Computed values

| Compound | Symmetry | Method | Result |
|---|---|---|---|
| Y4Ru3Pd | P4/mmm | HSE | elastic constant C33 205.2 GPa; elastic constant C44 42.24 GPa; Poisson's ratio (Hill average) 0.304; longitudinal speed of sound in a polycrystal 4.763 km/s; transverse speed of sound in a polycrystal 2.526 km/s; elastic Debye temperature 310.8 K |
| Ga2AlPSb2 | #156 | GGA-PBEsol | elastic constant C33 123.2 GPa; elastic constant C44 29.32 GPa; Poisson's ratio (Hill average) 0.266; Vickers hardness (empirical estimate) 4.922 GPa; longitudinal speed of sound in a polycrystal 4.652 km/s; transverse speed of sound in a polycrystal 2.629 km/s |
| FrKCl2 | #166 | GGA-PBEsol | elastic constant C33 23.91 GPa; elastic constant C44 12.13 GPa; Poisson's ratio (Hill average) 0.290; longitudinal speed of sound in a polycrystal 2.608 km/s; transverse speed of sound in a polycrystal 1.417 km/s; elastic Debye temperature 141.9 K |
| CaCdBi | #139 | HSE | elastic constant C33 76.73 GPa; elastic constant C44 7.19 GPa; Poisson's ratio (Hill average) 0.321 |
| Sc3CuAl3Si2 | #189 | GGA-PBEsol | elastic constant C33 189.8 GPa; elastic constant C44 95.00 GPa; Poisson's ratio (Hill average) 0.220; longitudinal speed of sound in a polycrystal 7.369 km/s; transverse speed of sound in a polycrystal 4.413 km/s; elastic Debye temperature 571.8 K |
| Y2IrIn | #123 | GGA-PBEsol | elastic constant C33 81.76 GPa; elastic constant C44 50.92 GPa; Drude plasma energy (mean over directions) 4.297 eV; Drude plasma energy (in the basal plane) 4.734 eV; Drude plasma energy (along c) 3.251 eV; resistivity times mean free path, ρλ (mean over directions) 15.83 10⁻¹⁶ Ω m² |
| Y4AgAl3 | #139 | HSE | elastic constant C33 81.78 GPa; elastic constant C44 63.03 GPa; Poisson's ratio (Hill average) 0.279; longitudinal speed of sound in a polycrystal 4.884 km/s; transverse speed of sound in a polycrystal 2.702 km/s; elastic Debye temperature 311.8 K |
| LaY3Fe4C4 | #107 | GGA-PBEsol | elastic constant C33 110.4 GPa; elastic constant C44 31.28 GPa; Poisson's ratio (Hill average) 0.273; longitudinal speed of sound in a polycrystal 5.123 km/s; transverse speed of sound in a polycrystal 2.862 km/s; elastic Debye temperature 385.5 K |
| Ta5Rh | #123 | HSE12 | elastic constant C33 315.1 GPa; elastic constant C44 93.22 GPa; Poisson's ratio (Hill average) 0.356; longitudinal speed of sound in a polycrystal 4.479 km/s; transverse speed of sound in a polycrystal 2.119 km/s; elastic Debye temperature 274.8 K |
| Hf3NbC2N2 | #99 | GGA-PBEsol | elastic constant C33 589.4 GPa; elastic constant C44 150.0 GPa; Poisson's ratio (Hill average) 0.233; longitudinal speed of sound in a polycrystal 6.475 km/s; transverse speed of sound in a polycrystal 3.822 km/s; elastic Debye temperature 557.1 K |
| SnGe3C2 | #156 | HSE | elastic constant C33 264.4 GPa; elastic constant C44 68.08 GPa; Poisson's ratio (Hill average) 0.230; Vickers hardness (empirical estimate) 10.90 GPa; longitudinal speed of sound in a polycrystal 5.892 km/s; transverse speed of sound in a polycrystal 3.491 km/s |
| TiMo3C2P2 | #156 | HSE | elastic constant C33 379.9 GPa; elastic constant C44 162.6 GPa; Poisson's ratio (Hill average) 0.312; longitudinal speed of sound in a polycrystal 7.403 km/s; transverse speed of sound in a polycrystal 3.869 km/s; elastic Debye temperature 558.2 K |
| Ra2ZnF6 | P-3m1 | GGA-PBEsol | elastic constant C33 110.8 GPa; elastic constant C44 34.05 GPa; Poisson's ratio (Hill average) 0.311; longitudinal speed of sound in a polycrystal 3.892 km/s; transverse speed of sound in a polycrystal 2.037 km/s; elastic Debye temperature 273.9 K |
| PtAgCuAl | #131 | GGA-PBEsol | elastic constant C33 190.5 GPa; elastic constant C44 86.53 GPa; Poisson's ratio (Hill average) 0.379; longitudinal speed of sound in a polycrystal 4.482 km/s; transverse speed of sound in a polycrystal 1.981 km/s; elastic Debye temperature 275.1 K |
| AuCu6Zn | #123 | GGA-PBEsol | elastic constant C33 194.1 GPa; elastic constant C44 79.61 GPa; Poisson's ratio (Hill average) 0.353; longitudinal speed of sound in a polycrystal 4.629 km/s; transverse speed of sound in a polycrystal 2.206 km/s; elastic Debye temperature 319.8 K |
| Hf2Zr2CN3 | #164 | HSE | elastic constant C33 599.4 GPa; elastic constant C44 123.0 GPa; Poisson's ratio (Hill average) 0.236; longitudinal speed of sound in a polycrystal 6.859 km/s; transverse speed of sound in a polycrystal 4.030 km/s; elastic Debye temperature 581.4 K |